Computed values

Q: What does SCAN give for SrSn2 in P6/mmm (on the lattice of SrGa2)?
A: The average DOS within approximately ±0.2 eV of the Fermi level is 0.504 states/eV per atom.

Task: estimate the GGA-PBE result for ZrTi2Si2Ge in Cmmm.
Answer: longest Zr bond length in the first coordination shell 3.056 angstrom

Q: What does GGA-PBEsol give for titanium aluminium carbide 312 (Ti₃AlC₂) in P6₃/mmc (-0.5% equibiaxial strain in (0001))?
A: The volume per atom is 12.3 Å³ per atom.

Task: estimate the GGA-PBEsol result for V₂NbTiN₄ in P3m1 (-4.5% biaxial strain in (0001), no Poisson relaxation).
Answer: mean nearest-neighbor separation 1.913 angstrom, minimum first-shell coordination distance d_min of V 1.912 angstrom and longest V bond length in the first coordination shell 2.124 angstrom

Q: What does GGA-PBE give for HfMnO₃ in R3c (-0.75% equibiaxial strain in (0001))?
A: The largest atomic spin magnetic moment is 4.356 μB, the energy difference ΔE with respect to the unstrained lattice is 1.357 meV per atom and the average in-plane stress (σxx + σyy)/2 (tensile > 0) is -2.219 GPa.

Task: estimate the GFN1-xTB (tight binding) result for Pb₃Se₂Te in P3̄m1 (-0.75% equibiaxial strain in (0001)).
Answer: energy difference ΔE with respect to the unstrained lattice 0.827 meV per atom and average in-plane stress (σxx + σyy)/2 (tensile > 0) -0.640 GPa

Task: estimate the HSE06@PBE result for wurtzite aluminium nitride.
Answer: calculated Eg^dir 5.380 eV
When it is measured, the band gap is 6.2 eV (2H, 300 K).

Q: What does WC give for In₃Sc₂YN₆ in P3m1 (-1% equibiaxial strain in (0001))?
A: The calculated Eg^dir is 1.568 eV.